{"compound": "ordered Zr0.75Ti0.25O2(001) surface", "space_group": "I-42m", "method": "r2SCAN meta-GGA", "surface energy [J/m²]": 1.29}
{"compound": "Ag4Ta7NbF48", "space_group": "P1", "system": "(001) surface", "method": "r2SCAN+D4", "surface energy [J/m²]": 0.15}
{"compound": "Cs2PbBi2(112) surface", "space_group": "C2/m", "method": "r2SCAN+rVV10", "remark": "perhaps lowered by a distortion", "surface energy [J/m²]": 0.32}
{"compound": "Bi4O3(BO3)2(101) surface", "space_group": "P2_1/c", "method": "r2SCAN meta-GGA", "surface energy [J/m²]": 0.45}
{"compound": "Heusler CuAuZn2(331) surface", "space_group": "Fm-3m", "method": "r2SCAN meta-GGA", "surface energy [J/m²]": 1.13}
{"compound": "MgSnAsP(001) surface", "space_group": "I2_12_12_1", "method": "r2SCAN meta-GGA", "remark": "may be polar", "surface energy [J/m²]": 1.01}
{"compound": "Ba4Pt", "space_group": "P2/m", "system": "(102) surface", "method": "r2SCAN+rVV10", "surface energy [J/m²]": 0.35}
{"compound": "ZrGa2(511) surface", "space_group": "Cmmm", "method": "r2SCAN meta-GGA", "surface energy [J/m²]": 1.48}
{"compound": "Hf14ZrReO32(01-1) surface", "space_group": "P1", "method": "r2SCAN meta-GGA", "surface energy [J/m²]": 1.64}
{"compound": "Mn3Pd7(31-1) surface", "space_group": "C2/m", "method": "r2SCAN meta-GGA", "surface energy [J/m²]": 1.76}
{"compound": "Cu3TaTe2Se2(130) surface", "space_group": "Cmm2", "method": "r2SCAN+rVV10", "surface energy [J/m²]": 0.74}
{"compound": "Ag8In7WTe8Se8(010) surface", "space_group": "C2", "method": "r2SCAN+rVV10", "surface energy [J/m²]": 0.47}